Calculated properties

Formula; Functional; Remark; E_th (thermochemical, 0 K) [eV]
e + SiBr3I → I + SiBr3+ + 2e (dissociative ionization, gas phase); CCSD(T)//ωB97X-D3(BJ); not checked against measurements; 10.50